Calculated properties

C14 TiZn2 in P63/mmc by rev-vdW-DF2 => top of the phonon spectrum, neglecting LO/TO splitting 307 1/cm, zero-point vibrational energy (ZPVE) 0.030 eV per atom, S_vib at 298 K per mole of formula units 99.2 J/(mol K)
arsenopyrite-type RhP2 in P2_1/c, monoclinic by rev-vdW-DF2 => top of the phonon spectrum, neglecting LO/TO splitting 476 1/cm, zero-point vibrational energy (ZPVE) 0.055 eV per atom, S_vib at 298 K per mole of formula units 61.0 J/(mol K)
NbBr4 in C2/m, monoclinic by rev-vdW-DF2 => top of the phonon spectrum, neglecting LO/TO splitting 287 1/cm, zero-point vibrational energy (ZPVE) 0.024 eV per atom, S_vib at 298 K per mole of formula units 206.8 J/(mol K)
delta′-NbN in P6_3/mmc, hexagonal by rev-vdW-DF2 => top of the phonon spectrum, neglecting LO/TO splitting 646 1/cm, zero-point vibrational energy (ZPVE) 0.072 eV per atom, S_vib at 298 K per mole of formula units 31.1 J/(mol K)